Simulation summary

Calculations on atomic H adsorbed on Ru(0001), with a full layer of H in fcc hollows (coverage of 0.99 nm⁻²) with RPBE yield a shortest bond from adsorbate H to surface Ru of 1.60 Å.